Simulation summary

Br atom loss from gaseous CHClBr to form CHCl by ωB97M-V//ωB97X-D3(BJ) (remark: not checked against measurements; a ground state's spin is unsure) → D_0 2.86 eV